Simulation summary

intermetallic Ti3TaNb4Ru8 in P4mm, (100) in-plane biaxial strain of +0.5%
functional: PET-OMat-S (machine-learned potential)
energy relative to the unstrained cell: 0.793 meV/atom
mean in-plane stress, positive in tension: 1.683 GPa

hafnium zirconium nitride (Hf6ZrN7) in C2/m, under biaxial strain of +2.4% in the (001) plane, other dimensions fixed
functional: PET-OMat-S (machine-learned potential)
energy relative to the unstrained cell: 23.41 meV/atom
mean in-plane stress, positive in tension: 12.57 GPa